Compound; Symmetry; Case; Method; Remark; Result
CoSi2; Fm-3m; V(Co)-Ti(i) pair, in a hole beside the vacant site; r2SCAN + defect scattering theory; "not checked against measurements; probably only metastable against splitting into two defects"; residual resistivity in the dilute limit 16.2 μΩ cm per at.%
Al4Ca; I4/mmm; V(Ca)-O(i) pair; PBEsol + defect scattering theory; not checked against measurements; residual resistivity in the dilute limit (averaged over directions) 32.7 μΩ cm per at.%
Al5W; P6322; rearranged defect that started as C on the W site; r2SCAN + defect scattering theory; "not checked against measurements; only the initial slope, as a whole at.% may add far less; a host atom left its site as it relaxed"; "residual resistivity in the dilute limit (averaged over directions) 88.4 μΩ cm per at.%; residual resistivity in the dilute limit (along a) 79.1 μΩ cm per at.%; residual resistivity in the dilute limit (along c) 107 μΩ cm per at.%"
Ti5Si3; P63/mcm; N at a vacancy of Si near Si on Ti's site, replacing one 4d Ti atom; RPBE + defect scattering theory; "not checked against measurements; only the initial slope, as a whole at.% may add far less; probably only metastable against splitting into two defects"; residual resistivity in the dilute limit (averaged over directions) 114 μΩ cm per at.%
Cu3Al; Pmmn; V(Cu)-O(i) pair, vacancy on the 4e Cu site, with the a axis shorter than b; PBEsol + defect scattering theory; not checked against measurements; residual resistivity in the dilute limit (averaged over directions) 12.6 μΩ cm per at.%
HfAl; Cmcm; interstitial N next to a vacancy of Hf; r2SCAN + defect scattering theory; "not checked against measurements; only metastable, as the same atoms are lower as a pair"; "residual resistivity in the dilute limit (averaged over directions) 49.7 μΩ cm per at.%; residual resistivity in the dilute limit (along a) 21.5 μΩ cm per at.%; residual resistivity in the dilute limit (along b) 73.5 μΩ cm per at.%; residual resistivity in the dilute limit (along c) 54.2 μΩ cm per at.%"
CoSi; P213; added Si atom, having taken the site of one Co, which it pushed off; RPBE + defect scattering theory; "not checked against measurements; only the initial slope, as a whole at.% may add far less; may not be converged with the cell's size; less reliable, as a host atom has left its site"; residual resistivity in the dilute limit 1470 μΩ cm per at.%
Ni5Al3; Cmmm; V(Ni)-N(i) pair, vacancy on the 2a Ni site, with the a axis shorter than b; r2SCAN + defect scattering theory; not checked against measurements; "residual resistivity in the dilute limit (averaged over directions) 38.4 μΩ cm per at.%; residual resistivity in the dilute limit (along a) 28.4 μΩ cm per at.%; residual resistivity in the dilute limit (along b) 50.6 μΩ cm per at.%; residual resistivity in the dilute limit (along c) 36.2 μΩ cm per at.%"
Ni2Al3; P-3m1; V(Ni)-Ti(i) pair, in a hole beside the vacant site; LAK + defect scattering theory; not checked against measurements; residual resistivity in the dilute limit (averaged over directions) 36.0 μΩ cm per at.%
Pd2Al3; P-3m1; C at a vacancy of Pd near Pd on Al's site, replacing one 2d Al atom; PBEsol + defect scattering theory; "not checked against measurements; less reliable, as a host atom has left its site"; residual resistivity in the dilute limit (averaged over directions) 40.5 μΩ cm per at.%
W5Si3; I4/mcm; V(W)-N(i) pair, vacancy on the 16k W site, in a hole beside the vacant site; LAK + defect scattering theory; "not checked against measurements; spin-orbit coupling would change it"; residual resistivity in the dilute limit (averaged over directions) 59.6 μΩ cm per at.%
IrAl; Pm-3m; N at a vacancy of Ir near Ir on Al's site; LAK + defect scattering theory; "not checked against measurements; spin-orbit coupling would change it"; residual resistivity in the dilute limit 134 μΩ cm per at.%
Al5Mo; R-3c; V(Al)-C(i) pair, vacancy on the 18e Al site, in a hole beside the vacant site; RPBE + defect scattering theory; not checked against measurements; residual resistivity in the dilute limit (averaged over directions) 42.9 μΩ cm per at.%
YSi; Cmcm; V(Y)-N(i) pair, in a hole beside the vacant site; RPBE + defect scattering theory; "not checked against measurements; probably only metastable against splitting into two defects"; residual resistivity in the dilute limit (averaged over directions) 79.4 μΩ cm per at.%
Al3Hf; I4/mmm; interstitial C next to a vacancy of Al, vacancy on the 4d Al site, in a hole beside the vacant site, D022 structure; PBEsol + defect scattering theory; not checked against measurements; residual resistivity in the dilute limit (averaged over directions) 25.9 μΩ cm per at.%
Pt2Si; I4/mmm; V(Si)-N(i) pair, in a hole beside the vacant site; LAK + defect scattering theory; not checked against measurements; residual resistivity in the dilute limit (averaged over directions) 25.7 μΩ cm per at.%
Nb3Al; Pm-3n; rearranged defect that started as C on the Nb site; r2SCAN + defect scattering theory; "not checked against measurements; the lattice has imaginary phonons in one or more functionals; may not be converged with the cell's size; a host atom left its site as it relaxed; may depend on the cell's size"; residual resistivity in the dilute limit 63.9 μΩ cm per at.%
PtSi; Pnma; off-center O on Si's site; LAK + defect scattering theory; "not checked against measurements; the crystal distorts easily, so it may depend on the cell; may depend on the cell's size; only metastable, as the same atoms are lower as a pair"; residual resistivity in the dilute limit (averaged over directions) 50.6 μΩ cm per at.%
PtAl; P213; O at a vacancy of Pt near Pt on Al's site; PBEsol + defect scattering theory; "not checked against measurements; only the initial slope, as a whole at.% may add far less"; residual resistivity in the dilute limit 205 μΩ cm per at.%
RuSi; Pm-3m; V(Ru)-C(i) pair; r2SCAN + defect scattering theory; not checked against measurements; residual resistivity in the dilute limit 27.0 μΩ cm per at.%
CuAl2; I4/mcm; V(Cu)-C(i) pair; PBEsol + defect scattering theory; not checked against measurements; residual resistivity in the dilute limit (averaged over directions) 11.2 μΩ cm per at.%
PtAl2; Fm-3m; V(Al)-N(i) pair; r2SCAN + defect scattering theory; "not checked against measurements; only metastable, as the same atoms are lower as a pair"; residual resistivity in the dilute limit 17.2 μΩ cm per at.%
Al3Ti; I4/mmm; Cl on Al's site near Al on Ti's site, D022 structure; RPBE + defect scattering theory; not checked against measurements; residual resistivity in the dilute limit (averaged over directions) 41.5 μΩ cm per at.%
TiSi2; Cmcm; V(Si)-N(i) pair, vacancy on the 4c Si site whose nearest neighbor is Si at 2.51 Å, in a hole beside the vacant site; PBEsol + defect scattering theory; not checked against measurements; residual resistivity in the dilute limit (averaged over directions) 68.4 μΩ cm per at.%
PdSi; Pnma; rearranged defect that replaces one Pd with C; LAK + defect scattering theory; "not checked against measurements; less reliable, as a host atom has left its site"; residual resistivity in the dilute limit (averaged over directions) 35.4 μΩ cm per at.%
Al8Mo3; C2/m; V(Al)-C(i) pair, vacancy on the 4i Al site whose nearest neighbor is Mo at 2.55 Å, cell with β = 101°; LAK + defect scattering theory; "not checked against measurements; only the initial slope, as a whole at.% may add far less; may not be converged with the cell's size"; residual resistivity in the dilute limit (averaged over directions) 1580 μΩ cm per at.%